First-principles data

crystal; symmetry; system; theory; mean transverse strain [%]
trigonal AuCu3Sn4; P-3m1; +1% [11-20] uniaxial strain; r2SCAN meta-GGA; -0.387
trigonal B2Hf3N; P-3m1; -2.4% [0001] uniaxial strain; r2SCAN meta-GGA; 0.628
hexagonal Ba4O9Ta2; P63/m; -2.4% [1-100] uniaxial strain; HSE06 hybrid DFT; 0.823
trigonal Hg3S4Se2Zn3; P3m1; -1.5% [11-20] uniaxial strain; HSE06 hybrid DFT; 0.474